First-principles data

Crystal	Symmetry	Method	Mean electron mass [m_e]
Cs5AuP2	P63/mmc	r2SCAN+rVV10	0.42
BiAg2O3	Pnn2	r2SCAN	3.00
AlLaGeO5	C2/c	r2SCAN	0.44
CaGeF6	P312	r2SCAN	0.69
Sb6O15S2	Ccc2	r2SCAN	1.20
SnAu2BaS4	C222_1	r2SCAN+rVV10	0.40
CdErTlCl6	P-31c	r2SCAN+rVV10	0.75
LiTlMnI4	I-4	r2SCAN+U+rVV10	3.10
Mg2SrK3Cl9	P-3m1	r2SCAN+rVV10	0.46
C14H12CoN2O10	P-1	r2SCAN+rVV10	1.60
Ca3Sn2S7	Pbam	r2SCAN	0.23
IrBi2O6	Pc	HSE06	0.85
GaIn2LiI4	P2/m	r2SCAN+rVV10	0.32
AuCaBaSb	F-43m	r2SCAN+rVV10	0.18
NiYbO3	P2_1/c	r2SCAN+U	2.40
K4CaMn3F12	Im-3m	r2SCAN+U	0.54